At the optB88-vdW//rev-vdW-DF2 level, CH3C(O)CHCHCHCHCH* dissociation to CH2C(O)CHCHCHCHCH* + H* at the (110) surface of molybdenum (remark: the same calculation in rev-vdW-DF2 missed its lab check) shows an activation barrier from the adsorbed reactant of 0.87 eV.
According to rev-vdW-DF2, the reaction Ru(cyclo[C(CH(CH2)(CH3))CHCHC(CH3)CHCH])(chd)* → Ru(chd)* + cyclo[C(CH(CH2)(CH3))CHCHC(CH3)CHCH]* on Ru(10-15) (chd: 1,3-cyclohexadiene) (remark: this method missed its lab check; the barrier may be too low, as DFT didn't follow the whole path) has an activation barrier from the adsorbed reactant of 0.10 eV.